First-principles data

B2GP-PLYP-D3(BJ)//ωB97X-D3(BJ) predicts that the gas-phase ion-pair formation e⁻ + BMe2(NHMe) → BMe(NHMe)⁺ + CH3⁻ + e⁻ (remark: not checked against measurements) has a 0 K thermochemical threshold energy of 10.17 eV.
PBE0-D3(BJ)//ωB97X-D3(BJ) predicts that the gas-phase dissociation SiMe(NH2) → Si(NH2) + CH3 (remark: not checked against measurements) has a BDE at 0 K of 3.01 eV.
r2SCAN+rVV10//rev-vdW-DF2 predicts that the dissociation of adsorbed AlF2I into adsorbed AlFI and F on the Al/Co-terminated CoAl(110) surface (remark: the same calculation in rev-vdW-DF2 missed its lab check; a pose with a barely broken bond is lower; the slab's lower magnetic state isn't used) has a barrier height from the adsorbed reactant to the transition state of 0.52 eV.
rev-vdW-DF2 gives CH3N(CH3)CH2C(CH3)O on Cu(111) a longest C-C bond length in the adsorbate of 1.51 Å, an adsorbate C–O bond length of 1.23 Å and a maximum C-N bond length within the adsorbate of 1.48 Å.
transition-state theory with Eckart tunneling on r2SCAN-D4//ωB97X-D3(BJ) gives the abstraction reaction SiF4 + CH3 → SiF3 + CH3F in the gas phase a log10 rate constant (cm3 molecule-1 s-1, 100 °C, high-P limit) of -46.8, a log10 rate constant (cm3 molecule-1 s-1, 200 °C, high-P limit) of -39.5, a log10 rate constant (cm3 molecule-1 s-1, 300 °C, high-P limit) of -34.6 and a log10 rate constant (cm3 molecule-1 s-1, 400 °C, high-P limit) of -31.2.
RPBE on rescaled r2SCAN geometries gives the substitutional-interstitial Ta-O pair (Ta on the Al site) in Al (space group #225) (108 atoms in the defect-free supercell) (remark: not checked against measurements; takes r2SCAN's k-mesh correction, which is too large for this functional; the interaction reaches far, so further shells and periodic images may matter; only an order of magnitude, with no vibrational entropy) a base-10 logarithm of the mass-action constant for pair formation at 100 °C (dilute solution, concentrations per host atom) of 2.6 and a base-10 logarithm of the mass-action constant for pair formation at 400 °C (dilute solution, concentrations per host atom) of 1.9.
r2SCAN on HSE06 geometries gives the Hf_Si–V_O pair in alpha-quartz SiO2 (space group #154) (charge -1, spin 1/2, about C1 symmetry, nucleus: Si with 4 O at 1.58 to 1.63 Å, 3.23 Å from the atom with the most spin) (remark: a lower, rearranged state exists; the isotropic part lacks core polarization) a ²⁹Si isotropic hyperfine coupling constant of -11.8 MHz and a ²⁹Si anisotropic hyperfine parameter b (with A∥ = a + 2b) of -0.86 MHz.
scalar-relativistic LDA predicts that a pair of neutral Zn and Br atoms in vacuum (lowest electronic state found, relative to the separated-atom limit) (remark: not checked against measurements) has a two-body interaction energy at 0.6 Å separation of 930.3 eV, a two-body interaction energy at 0.7 Å separation of 538.3 eV, a two-body interaction energy at 0.8 Å separation of 302.0 eV, a two-body interaction energy at 0.9 Å separation of 176.3 eV, a two-body interaction energy at 1 Å separation of 107.1 eV and a two-body interaction energy at 1.1 Å separation of 66.72 eV.